DFT results

When Be solute in tantalum(III) nitride (P-6m2, no. 187) (rich limits set by the pure elements or spontaneous vacancies, ignoring other compounds) is calculated with optB86b-vdW on r²SCAN geometries (remark: the same calculation in r2SCAN missed its lab check; may not be converged with the cell's size; this route is in doubt), the Ta-rich equilibrium activation enthalpy of diffusion via V_N, with its most stable site as the zero of energy is 5.76 eV and the activation energy for N-vacancy-mediated diffusion at equilibrium under N-rich conditions, referenced to the most stable site is 13.40 eV.